Crystal  Symmetry  System  Method  r2SCAN T_c for p-type doping of 0.1 holes per atom [K]  Anisotropic T_c at a doping of 0.1 holes per atom (r2SCAN) [K]  r2SCAN electron-phonon coupling constant λ at a doping of 0.1 holes per atom  Logarithmic average frequency of the Eliashberg function α²F(ω) from r2SCAN with 0.1 doped holes per atom [meV]
Te₃Se₃  R3  carriers: holes, per-atom: 0.1  DFT (r2SCAN)  8.7  8.9  1.30  7.3